Simulation summary

SrMo2O4(AsO4)2 [P21/c] | DFT (r2SCAN) | Pugh's ductility index (B/G): 1.81 | longitudinal wave velocity: 4.91 km/s | transverse speed of sound: 2.77 km/s | mean sound speed: 3.09 km/s | Θ_D: 381 K | κ_min: 1.0 W m⁻¹ K⁻¹
Cs2CuBrCl6 [I4/mmm] | r2SCAN+rVV10 | Pugh's ductility index (B/G): 2.23 | longitudinal wave velocity: 2.92 km/s | transverse speed of sound: 1.54 km/s | mean sound speed: 1.73 km/s | Θ_D: 167 K | κ_min: 0.35 W m⁻¹ K⁻¹
Cl9Cs3Lu2 [#167] | r2SCAN+rVV10 | Pugh's ductility index (B/G): 1.86 | longitudinal wave velocity: 2.74 km/s | transverse speed of sound: 1.53 km/s | mean sound speed: 1.70 km/s | Θ_D: 163 K | κ_min: 0.33 W m⁻¹ K⁻¹
kyawthuite (BiO4Sb) [#15] | DFT (r2SCAN) | Pugh's ductility index (B/G): 1.54 | longitudinal wave velocity: 4.72 km/s | transverse speed of sound: 2.78 km/s | mean sound speed: 3.08 km/s | Θ_D: 389 K | κ_min: 1.0 W m⁻¹ K⁻¹
AsS2Sb3Y6 [#12] | r2SCAN+rVV10 (remark: metallic, and in good metals electrons carry most of the heat) | Pugh's ductility index (B/G): 1.56 | longitudinal wave velocity: 5.06 km/s | transverse speed of sound: 2.97 km/s | mean sound speed: 3.30 km/s | Θ_D: 332 K | κ_min: 0.70 W m⁻¹ K⁻¹
Cu3STe [#11] | r2SCAN+rVV10 (remark: metallic, and in good metals electrons carry most of the heat) | Pugh's ductility index (B/G): 3.34 | longitudinal wave velocity: 3.43 km/s | transverse speed of sound: 1.59 km/s | mean sound speed: 1.79 km/s | Θ_D: 203 K | κ_min: 0.53 W m⁻¹ K⁻¹
YB2C [P42/mbc] | DFT (r2SCAN) (remark: metallic, and in good metals electrons carry most of the heat) | Pugh's ductility index (B/G): 1.25 | longitudinal wave velocity: 8.98 km/s | transverse speed of sound: 5.59 km/s | mean sound speed: 6.16 km/s | Θ_D: 831 K | κ_min: 2.3 W m⁻¹ K⁻¹
La4PS2Te [#10] | r2SCAN+rVV10 (remark: metallic, and in good metals electrons carry most of the heat) | Pugh's ductility index (B/G): 1.84 | longitudinal wave velocity: 4.75 km/s | transverse speed of sound: 2.67 km/s | mean sound speed: 2.97 km/s | Θ_D: 291 K | κ_min: 0.61 W m⁻¹ K⁻¹
Ba2InNbO6 [#123] | DFT (r2SCAN) | Pugh's ductility index (B/G): 1.72 | longitudinal wave velocity: 6.32 km/s | transverse speed of sound: 3.62 km/s | mean sound speed: 4.02 km/s | Θ_D: 491 K | κ_min: 1.3 W m⁻¹ K⁻¹
CaMn2O10P2 [#70] | r2SCAN+U | Pugh's ductility index (B/G): 1.60 | longitudinal wave velocity: 8.15 km/s | transverse speed of sound: 4.76 km/s | mean sound speed: 5.28 km/s | Θ_D: 717 K | κ_min: 2.0 W m⁻¹ K⁻¹
AgRh2Te4 [#227] | r2SCAN+rVV10 (remark: metallic, and in good metals electrons carry most of the heat) | Pugh's ductility index (B/G): 4.48 | longitudinal wave velocity: 3.67 km/s | transverse speed of sound: 1.52 km/s | mean sound speed: 1.72 km/s | Θ_D: 175 K | κ_min: 0.43 W m⁻¹ K⁻¹
Sr2CaPd6PtB2 [R-3m] | DFT (r2SCAN) (remark: metallic, and in good metals electrons carry most of the heat) | Pugh's ductility index (B/G): 2.30 | longitudinal wave velocity: 4.50 km/s | transverse speed of sound: 2.36 km/s | mean sound speed: 2.64 km/s | Θ_D: 304 K | κ_min: 0.77 W m⁻¹ K⁻¹
DyNiP [#194] | DFT (r2SCAN) (remark: metallic, and in good metals electrons carry most of the heat) | Pugh's ductility index (B/G): 1.97 | longitudinal wave velocity: 5.21 km/s | transverse speed of sound: 2.86 km/s | mean sound speed: 3.19 km/s | Θ_D: 372 K | κ_min: 0.93 W m⁻¹ K⁻¹
CoCuSc [#74] | DFT (r2SCAN) (remark: metallic, and in good metals electrons carry most of the heat) | Pugh's ductility index (B/G): 2.45 | longitudinal wave velocity: 5.46 km/s | transverse speed of sound: 2.81 km/s | mean sound speed: 3.15 km/s | Θ_D: 387 K | κ_min: 1.1 W m⁻¹ K⁻¹
Ba3Se8V2 [#166] | r2SCAN+rVV10 | Pugh's ductility index (B/G): 2.57 | longitudinal wave velocity: 3.44 km/s | transverse speed of sound: 1.74 km/s | mean sound speed: 1.95 km/s | Θ_D: 189 K | κ_min: 0.41 W m⁻¹ K⁻¹
Bi2In2PSr2 [#12] | r2SCAN+rVV10 (remark: metallic, and in good metals electrons carry most of the heat) | Pugh's ductility index (B/G): 2.01 | longitudinal wave velocity: 3.10 km/s | transverse speed of sound: 1.69 km/s | mean sound speed: 1.89 km/s | Θ_D: 180 K | κ_min: 0.37 W m⁻¹ K⁻¹
Cr2Pd3Pt3 [Pmmm] | DFT (r2SCAN) (remark: metallic, and in good metals electrons carry most of the heat) | Pugh's ductility index (B/G): 2.71 | longitudinal wave velocity: 4.58 km/s | transverse speed of sound: 2.28 km/s | mean sound speed: 2.55 km/s | Θ_D: 310 K | κ_min: 0.84 W m⁻¹ K⁻¹
V4Cr3Ru [Pmmm] | DFT (r2SCAN) (remark: metallic, and in good metals electrons carry most of the heat) | Pugh's ductility index (B/G): 1.78 | longitudinal wave velocity: 6.10 km/s | transverse speed of sound: 3.46 km/s | mean sound speed: 3.85 km/s | Θ_D: 489 K | κ_min: 1.3 W m⁻¹ K⁻¹
Cu2Mn(AsO4)2 [P-1] | r2SCAN+U | Pugh's ductility index (B/G): 2.59 | longitudinal wave velocity: 5.57 km/s | transverse speed of sound: 2.81 km/s | mean sound speed: 3.15 km/s | Θ_D: 409 K | κ_min: 1.2 W m⁻¹ K⁻¹
PrY3S6 [P21/m] | DFT (r2SCAN) | Pugh's ductility index (B/G): 2.12 | longitudinal wave velocity: 5.45 km/s | transverse speed of sound: 2.93 km/s | mean sound speed: 3.27 km/s | Θ_D: 338 K | κ_min: 0.76 W m⁻¹ K⁻¹
CoV [#221] | DFT (r2SCAN) (remark: metallic, and in good metals electrons carry most of the heat) | Pugh's ductility index (B/G): 2.01 | longitudinal wave velocity: 6.80 km/s | transverse speed of sound: 3.72 km/s | mean sound speed: 4.15 km/s | Θ_D: 539 K | κ_min: 1.5 W m⁻¹ K⁻¹
CuO16S2Sb6 [#2] | r2SCAN+rVV10 | Pugh's ductility index (B/G): 2.07 | longitudinal wave velocity: 3.80 km/s | transverse speed of sound: 2.06 km/s | mean sound speed: 2.30 km/s | Θ_D: 281 K | κ_min: 0.74 W m⁻¹ K⁻¹
InMg2Zn [#123] | DFT (r2SCAN) (remark: metallic, and in good metals electrons carry most of the heat) | Pugh's ductility index (B/G): 2.27 | longitudinal wave velocity: 4.15 km/s | transverse speed of sound: 2.19 km/s | mean sound speed: 2.45 km/s | Θ_D: 268 K | κ_min: 0.64 W m⁻¹ K⁻¹
Ti2Co3 [I4/mmm] | DFT (r2SCAN) (remark: metallic, and in good metals electrons carry most of the heat) | Pugh's ductility index (B/G): 1.77 | longitudinal wave velocity: 6.35 km/s | transverse speed of sound: 3.60 km/s | mean sound speed: 4.01 km/s | Θ_D: 509 K | κ_min: 1.4 W m⁻¹ K⁻¹
CaCuPt [#74] | DFT (r2SCAN) (remark: metallic, and in good metals electrons carry most of the heat) | Pugh's ductility index (B/G): 2.33 | longitudinal wave velocity: 4.32 km/s | transverse speed of sound: 2.25 km/s | mean sound speed: 2.52 km/s | Θ_D: 289 K | κ_min: 0.73 W m⁻¹ K⁻¹
anatase-type O2Zr | DFT (r2SCAN) | Pugh's ductility index (B/G): 4.68 | longitudinal wave velocity: 7.08 km/s | transverse speed of sound: 2.88 km/s | mean sound speed: 3.27 km/s | Θ_D: 400 K | κ_min: 1.2 W m⁻¹ K⁻¹; vs experiment: O2Zr (phase not stated): longitudinal speed of sound = 7020 m/s (ceramic, sample density 5.70 g/cm3), transverse speed of sound = 3660 m/s (ceramic, sample density 5.70 g/cm3)
As3Sc4 [#220] | DFT (r2SCAN) (remark: metallic, and in good metals electrons carry most of the heat) | Pugh's ductility index (B/G): 1.89 | longitudinal wave velocity: 5.63 km/s | transverse speed of sound: 3.13 km/s | mean sound speed: 3.49 km/s | Θ_D: 386 K | κ_min: 0.91 W m⁻¹ K⁻¹
AgFe2Mo3O12 [#2] | r2SCAN+U | Pugh's ductility index (B/G): 1.99 | longitudinal wave velocity: 4.34 km/s | transverse speed of sound: 2.38 km/s | mean sound speed: 2.66 km/s | Θ_D: 326 K | κ_min: 0.86 W m⁻¹ K⁻¹
GeSbTe3 [#11] | r2SCAN+rVV10 (remark: metallic, and in good metals electrons carry most of the heat) | Pugh's ductility index (B/G): 3.04 | longitudinal wave velocity: 2.75 km/s | transverse speed of sound: 1.31 km/s | mean sound speed: 1.48 km/s | Θ_D: 141 K | κ_min: 0.31 W m⁻¹ K⁻¹
CoCrS2 [P-4m2] | r2SCAN+rVV10 (remark: metallic, and in good metals electrons carry most of the heat) | Pugh's ductility index (B/G): 1.52 | longitudinal wave velocity: 4.05 km/s | transverse speed of sound: 2.40 km/s | mean sound speed: 2.65 km/s | Θ_D: 302 K | κ_min: 0.72 W m⁻¹ K⁻¹
TeZn [#63] | r2SCAN+rVV10 (remark: metallic, and in good metals electrons carry most of the heat) | Pugh's ductility index (B/G): 1.77 | longitudinal wave velocity: 3.21 km/s | transverse speed of sound: 1.82 km/s | mean sound speed: 2.03 km/s | Θ_D: 208 K | κ_min: 0.45 W m⁻¹ K⁻¹; vs experiment: TeZn (F-43m): longitudinal speed of sound = 3.8 km/s (298 K), Debye temperature = 223 K
BaFS2Sc [#123] | DFT (r2SCAN) | Pugh's ductility index (B/G): 1.57 | longitudinal wave velocity: 5.87 km/s | transverse speed of sound: 3.44 km/s | mean sound speed: 3.82 km/s | Θ_D: 408 K | κ_min: 0.91 W m⁻¹ K⁻¹